Simulation summary

When Fm-3m ScS(100) on Fd-3m Si(100) is calculated with r2SCAN+rVV10 with HSE06 band edges (remark: this method failed a lab check: a barrier's change between two metals on one substrate), the ΦBn is 0.467 eV and the ΦBp is 0.649 eV.

When Pm-3m VTc(100) on I4/mmm SnF4(001) is calculated with r2SCAN+rVV10 with HSE06 band edges (remark: this method failed a lab check: a barrier's change between two metals on one substrate), the ΦBn is -0.250 eV and the ΦBp is 5.79 eV.

When P-62m TaN(10-11) on Pna21 MgSiN2(010) is calculated with r2SCAN+rVV10 with HSE06 band edges (remark: this method failed a lab check: a barrier's change between two metals on one substrate), the ΦBn is 2.84 eV and the ΦBp is 2.75 eV.

We ran r2SCAN+rVV10 with HSE06 band edges on Fd-3m C(110) contacted by P6_3/mcm Mn5Ge3(10-10) (remark: this method failed a lab check: a barrier's change between two metals on one substrate) and found that its ΦBn is 4.14 eV and its ΦBp is 1.16 eV.

We ran r2SCAN+rVV10 with HSE06 band edges on P4_2/mnm SnO2(100) contacted by P6_3/mmc Co(10-11) (remark: this method failed a lab check: a barrier's change between two metals on one substrate) and found that its ΦBn is -0.261 eV and its ΦBp is 3.11 eV.

We ran r2SCAN+rVV10 with HSE06 band edges on F-43m ZnS(111)B contacted by P6_3/mmc Co(0001), lattice match 2 (remark: this method failed a lab check: a barrier's change between two metals on one substrate) and found that its ΦBn is 1.46 eV and its ΦBp is 1.94 eV.

When the SiGe(001)/Y3Si5 interface is calculated with r2SCAN with HSE06 band edges, the ΦBn is 0.432 eV and the ΦBp is 0.602 eV.

We ran r2SCAN+rVV10 with HSE06 band edges on R-3m CdCl2(0001) contacted by Fm-3m LaBi(100) (remark: this method failed a lab check: a barrier's change between two metals on one substrate) and found that its ΦBn is 0.0796 eV and its ΦBp is 4.78 eV.

We ran r2SCAN+rVV10 with HSE06 band edges on P4_2/mnm SnO2(100) contacted by I4/mmm NbPd3(001), lattice match 3 (remark: this method failed a lab check: a barrier's change between two metals on one substrate) and found that its ΦBn is -0.546 eV and its ΦBp is 3.40 eV.

We ran r2SCAN+rVV10 with HSE06 band edges on Pnma YScO3(100) contacted by P4_2/mnm IrO2(100) (remark: this method failed a lab check: a barrier's change between two metals on one substrate) and found that its ΦBn is 3.42 eV and its ΦBp is 2.88 eV.

When I4/mmm SnF4(001) contacted by Cmcm TiSi2(010) is calculated with r2SCAN+rVV10 with HSE06 band edges (remark: this method failed a lab check: a barrier's change between two metals on one substrate), the ΦBn is 0.153 eV and the ΦBp is 5.39 eV.

We ran r2SCAN+rVV10 with HSE06 band edges on P-3m1 BaMg2Sb2(10-11) contacted by Fd-3m PrPt2(111), lattice match 2 (remark: this method failed a lab check: a barrier's change between two metals on one substrate; 4f levels left out) and found that its ΦBn is 0.285 eV and its ΦBp is 0.881 eV.

We ran r2SCAN+rVV10 with HSE06 band edges on the Nb(110)–MgTiO3(10−14) interface and found that its ΦBn is 0.818 eV.

We ran r2SCAN+rVV10 with HSE06 band edges on Fm-3m Au(111) on P63mc PbI2(0001) [4H polytype] (remark: this method failed a lab check: a barrier's change between two metals on one substrate) and found that its ΦBn is 0.0708 eV and its ΦBp is 2.13 eV.

We ran r2SCAN+rVV10 with HSE06 band edges on Pm-3n W(110) on F-43m BN(110) (remark: this method failed a lab check: a barrier's change between two metals on one substrate) and found that its ΦBn is 3.03 eV and its ΦBp is 2.76 eV.

We ran r2SCAN+rVV10 with HSE06 band edges on P-62m TaN(11-20) on P21/c ZrO2(110) (remark: this method failed a lab check: a barrier's change between two metals on one substrate) and found that its ΦBn is 2.69 eV and its ΦBp is 2.51 eV.

When Fm-3m BaO(100) contacted by Fm-3m Ag(100) is calculated with r2SCAN+rVV10 with HSE06 band edges (remark: this method failed a lab check: a barrier's change between two metals on one substrate), the ΦBn is 1.45 eV and the ΦBp is 1.77 eV.

When Mo(110) on ZrSiO4(100) (zircon structure) is calculated with r2SCAN+rVV10 with HSE06 band edges, the ΦBn is 1.91 eV.

We ran r2SCAN+rVV10 with HSE06 band edges on the W(110)–ZnO(11−20) interface and found that its ΦBn is -0.165 eV. In experiments on W on ZnO, the Schottky barrier for electrons is 0.49 eV ((0001) face, UV ozone cleaned, air exposed; ideality factor 3.2, I-V).

When P63/mmc AuSn(10-10) on Pm-3m BaSnO3(110), fit 2 is calculated with r2SCAN+rVV10 with HSE06 band edges (remark: this method failed a lab check: a barrier's change between two metals on one substrate), the ΦBn is -0.466 eV and the ΦBp is 3.05 eV.

We ran r2SCAN+rVV10 with HSE06 band edges on Pnma LaLuO3(100) contacted by Fm-3m Pt(100) (remark: this method failed a lab check: a barrier's change between two metals on one substrate) and found that its ΦBn is 3.81 eV and its ΦBp is 2.75 eV.

We ran r2SCAN+rVV10 with HSE06 band edges on Fm-3m MgO(100) contacted by P6_3/mmc V2AlC(0001) (remark: this method failed a lab check: a barrier's change between two metals on one substrate) and found that its ΦBn is 2.62 eV and its ΦBp is 4.08 eV.

We ran r2SCAN+rVV10 with HSE06 band edges on F-43m BeS(100) contacted by P6_3/mmc Ti2GaC(0001) (remark: this method failed a lab check: a barrier's change between two metals on one substrate) and found that its ΦBn is 1.42 eV and its ΦBp is 2.66 eV.

When R-3m Sr3P2O8(0001) contacted by P6_3/mmc Ru(0001) is calculated with r2SCAN+rVV10 with HSE06 band edges (remark: this method failed a lab check: a barrier's change between two metals on one substrate), the ΦBn is 4.48 eV and the ΦBp is 3.06 eV.

When F-43m ZnS(110) contacted by I4/mmm MoSi2(001) is calculated with r2SCAN+rVV10 with HSE06 band edges (remark: this method failed a lab check: a barrier's change between two metals on one substrate), the ΦBn is 1.36 eV and the ΦBp is 2.04 eV.

When I4/mmm MoSi2(101) on P42/mnm GeO2(110), fit 3 is calculated with r2SCAN+rVV10 with HSE06 band edges (remark: this method failed a lab check: a barrier's change between two metals on one substrate), the ΦBn is 0.383 eV and the ΦBp is 3.37 eV.

We ran r2SCAN+rVV10 with HSE06 band edges on P4/mmm FePd(100) on Fm-3m SrO(100), fit 2 (remark: this method failed a lab check: a barrier's change between two metals on one substrate) and found that its ΦBn is 1.85 eV and its ΦBp is 2.93 eV.

When the 1L antimonene/TiN(100) interface is calculated with r2SCAN+rVV10 with HSE06 band edges (remark: this method failed a lab check: a barrier's change between two contacts, against spectra), the ΦBn is 0.272 eV and the ΦBp is 1.20 eV.

When Fm-3m CaO(100) contacted by Fm-3m TiN(100) is calculated with r2SCAN+rVV10 with HSE06 band edges (remark: this method failed a lab check: a barrier's change between two metals on one substrate), the ΦBn is 1.69 eV and the ΦBp is 3.62 eV.

We ran r2SCAN with HSE06 band edges on the CdSe(10-10)/Pt interface (remark: this method failed a lab check: a barrier's change between two contacts on one III–V crystal; this method failed a lab check: a barrier's change between two nitrides or other such compounds on Si or Ge) and found that its ΦBn is 0.150 eV and its ΦBp is 1.26 eV. In experiments on Pt on CdSe, the Schottky barrier for electrons is 0.37 eV (300 K, n-type, highest reported value).

When Zr5Si3 on GaP(001) is calculated with r2SCAN with HSE06 band edges (remark: this method failed a lab check: a barrier's change between two contacts on one III–V crystal; this method failed a lab check: a barrier's change between two nitrides or other such compounds on Si or Ge), the ΦBn is 1.12 eV and the ΦBp is 1.12 eV.

When P4/nmm PbClF(001) contacted by Fm-3m LaBi(100) is calculated with r2SCAN+rVV10 with HSE06 band edges (remark: this method failed a lab check: a barrier's change between two metals on one substrate), the ΦBn is 0.276 eV and the ΦBp is 4.01 eV.